Calculated properties

PBE predicts that a neutral Cs vacancy defect in CsRbZrCl6 (F-43m) (36-atom cell) has a mean outward relaxation of the nearest neighbours around the defect of 0.033 Å and a maximum host-atom displacement of 0.051 Å.

r2SCAN predicts that a neutral As-on-In antisite (next to 2 P and 2 Sb) in ordered InP0.5As0.25Sb0.25 (Amm2) (32-atom cell) has a mean outward relaxation of the nearest neighbours around the defect of -0.036 Å and a maximum host-atom displacement of 0.126 Å.

r2SCAN predicts that a neutral N vacancy defect in anti-NiAs-type niobium nitride (36-atom cell) has a mean outward relaxation of the nearest neighbours around the defect of 0.009 Å and a maximum host-atom displacement of 0.035 Å.

PBEsol predicts that a neutral Zr vacancy in ZrTe (P-6m2) (36-atom cell) has a mean outward relaxation of the nearest neighbours around the defect of -0.043 Å and a maximum host-atom displacement of 0.057 Å.

PBEsol gives a neutral Nb vacancy in ferroelectric LiNbO3 (R3c) (40-atom cell) a mean outward relaxation of the nearest neighbours around the defect of 0.311 Å and a maximum host-atom displacement of 0.640 Å.

PBE gives a neutral La vacancy defect in lanthanum yttrium oxide (Cm) (under +4.5% of biaxial strain in the (10-10) plane, 30-atom cell) a mean outward relaxation of the nearest neighbours around the defect of 0.387 Å and a maximum host-atom displacement of 0.696 Å.

PBEsol predicts that a neutral Si-on-Sn antisite in Si3Ge2Sn (P3m1) (24-atom cell) has a mean outward relaxation of the nearest neighbours around the defect of -0.158 Å and a maximum host-atom displacement of 0.194 Å.

PBE predicts that a neutral N vacancy defect (site 1 of 6) in In5GaN6 (P3m1) (36-atom cell) has a mean outward relaxation of the nearest neighbours around the defect of -0.036 Å and a maximum host-atom displacement of 0.179 Å.

PBE+D3(BJ) gives a neutral Se vacancy defect in 1T-hafnium diselenide (27-atom cell) a mean outward relaxation of the nearest neighbours around the defect of 0.309 Å and a maximum host-atom displacement of 0.309 Å.

r2SCAN predicts that a neutral Y-on-Sc antisite (site 1 of 3) in YSc2N3 (P2/m) (24-atom cell) has a mean outward relaxation of the nearest neighbours around the defect of 0.060 Å and a maximum host-atom displacement of 0.068 Å.

r2SCAN+D3(BJ) gives a neutral S-on-Te antisite in ordered W0.5Mo0.5S1.5Te0.5 (P3m1) (24-atom cell) a mean outward relaxation of the nearest neighbours around the defect of -0.042 Å and a maximum host-atom displacement of 0.044 Å.

PBEsol gives a neutral O vacancy defect (6-fold site) in hexagonal gadolinia (30-atom cell) a mean outward relaxation of the nearest neighbours around the defect of 0.063 Å and a maximum host-atom displacement of 0.064 Å.

PBEsol predicts that a neutral P-on-Al antisite in Al2NP (R-3m) (28-atom cell) has a mean outward relaxation of the nearest neighbours around the defect of 0.174 Å and a maximum host-atom displacement of 0.265 Å.

PBE predicts that a neutral Al-on-In antisite in ordered Sc0.25In0.25Al0.5N (P2/m) (32-atom cell) has a mean outward relaxation of the nearest neighbours around the defect of -0.136 Å and a maximum host-atom displacement of 0.159 Å.

PBE+D3(BJ) gives a neutral Se vacancy (3-fold site) in laitakarite (Bi4Se3) (R-3m) (under +0.8% of biaxial strain in the (0001) plane, 28-atom cell) a mean outward relaxation of the nearest neighbours around the defect of -0.173 Å and a maximum host-atom displacement of 0.176 Å.

PBEsol predicts that a neutral W-on-V antisite in VW2N3 (P-6m2) (24-atom cell) has a mean outward relaxation of the nearest neighbours around the defect of 0.021 Å and a maximum host-atom displacement of 0.033 Å.